Computed values

TaW2Mo, (010) slab, film thickness ~11 Å, plane indexed on the ordered lattice, Nb replacing the outermost Mo atoms by PBEsol -> mean distance to the closest neighbouring atom 2.712 Å, thickness between the outermost atoms 9.022 Å, separation between a replacement atom and the closest atom in the rest of the thin film 2.750 Å
NaAcTe2 in R-3m, (11-20) slab, 9.4 Å thin film by HSE06 -> mean distance to the closest neighbouring atom 3.160 Å, slab thickness between the outermost nuclei 7.314 Å, minimum interatomic distance 3.114 Å